Simulation summary

Sc3RuAl2 in P4/mmm, Ni-on-Ru substitution (NiRu), 1 in 4 by optB86b-vdW (remark: doubtful: it includes the strain energy of another functional's geometry) → substitution energy 0.44 eV
Ga6PAs4Sb in Pmm2, Te-on-As substitution (TeAs) (site 3 of 4), 1 in 8 by r2SCAN (remark: doubtful) → substitution energy 1.14 eV
TiNiCuZn in F-43m, Pt-on-Cu substitution (PtCu), 1 in 8 by SevenNet-l3i5 (machine-learned potential) → substitution energy -0.68 eV
ε-TaN in P-62m, Ir-on-Ta substitution (IrTa) (6-fold site), 1 in 18 by SevenNet-l3i5 (machine-learned potential) → substitution energy 5.03 eV
Pt2Al3 in P-3m1, Ru-on-Pt substitution (RuPt), 1 in 18 by HSE06 → substitution energy 1.35 eV
β-As2Te3, Si-on-Te substitution (SiTe) (3-fold site), 1 in 21 by HSE06 (remark: doubtful: it includes the strain energy of another functional's geometry) → substitution energy 1.13 eV
Y6RhZn in C2/m, Ga-on-Zn substitution (GaZn), 1 in 4 by vdW-DF-C09 (remark: doubtful: it includes the strain energy of another functional's geometry) → substitution energy -0.47 eV
PtS in P4_2/m, Ca-on-Pt substitution (CaPt) (site 1 of 3), 1 in 16 by r2SCAN+rVV10 → substitution energy -1.89 eV